Calculated properties

GGA-PBEsol gives monoclinic TaPO₅ (C2/c) (keeping the VPO₅ lattice) a directional harmonic mean hole mass ⟨1/m_h*⟩⁻¹ of 1.006 m₀.
mBJ gives rhombohedral HfFe₂SrO₆ (R3) (biaxially strained by +3% in the (0001) plane) (remark: doubtful) a directional harmonic mean hole mass ⟨1/m_h*⟩⁻¹ of 1.773 m₀.
LAK predicts that orthorhombic TiHfPb₂O₆ (Pmm2) (remark: doubtful) has a directional harmonic mean hole mass ⟨1/m_h*⟩⁻¹ of 0.593 m₀.
optB88-vdW gives rhombohedral Zn₄CdS₃Se₂ (R3m) a directional harmonic mean hole mass ⟨1/m_h*⟩⁻¹ of 0.358 m₀.